DFT results

When LaCoO3 (Pnma) is calculated with DFT-r2SCAN, the maximum magnetic moment on an individual atom is 2.80 μB, the net magnetization is 0.41 T and the energetic preference for ferromagnetism over the lowest-lying alternative ordering is 27 meV per magnetic atom. In experiments on LaCoO3 (phase not stated), the saturation moment per atom is 0.14 μB (film, 10 K, epitaxially strained on LSAT(111)).

When monoclinic Hf1 O6 Si1 Zr1 (C2) is calculated with DFT-PBE, the ρ_calc is 5.99 g cm⁻³ and the energy of cohesion is 7.18 eV per atom.

We ran r²SCAN+U on monoclinic Al3 Cr1 O6 (Cm) and found that its bulk modulus B_0 is 200 GPa.

We ran DFT-HSE06 on Cd2AsP3 (Pc) and found that its calculated VBM–CBM gap is 1.97 eV.